Calculated properties

- hexagonal La5NiPb3 (P63/mcm, no. 193), (0001) surface plane, terminated by La2Ni over La3Pb3: r²SCAN work function 2.51 eV
- LaTa3O9 (Pnma), Ti on Ta's site, site 4a at 0 0 0, in the growth that favours it most: r2SCAN with HSE06 band edges (remark: further charges may be stable) energy of formation for net charge -1 with the electron chemical potential at the VBM 2.37 eV, energy of formation for net charge -2 with the electron chemical potential at the VBM 6.34 eV
- trigonal palladium thiophosphate (P-3m1, no. 164), interstitial sulfur (S(i)), in the growth that favours it most: r2SCAN+rVV10 with HSE06 band edges E_form (EF at midgap) 1.48 eV
- half-Heusler MgPtSb (F-43m, no. 216), (110) surface plane, terminated by MgPtSb over MgPtSb: r²SCAN surface energy γ 0.99 J/m²